Simulation summary

| Crystal | Case | Method | Remark | Initial-state part of the V 2p3/2 shift (relative to V bonded to O and 3 Cl in gaseous VOCl3) [eV] |
|---|---|---|---|---|
| α-cristobalite SiO2 (101) with silanol number α_OH = 4.9 nm⁻² (single silanols) | V atom (bonded to O and 3 Cl, and to O of the surface) of intact adsorbed VOCl3, 0.61 nm⁻² coverage | r2SCAN ΔSCF on r2SCAN+rVV10 geometries | not checked against measurements; less sure for a transition metal in a compound | 0.16 |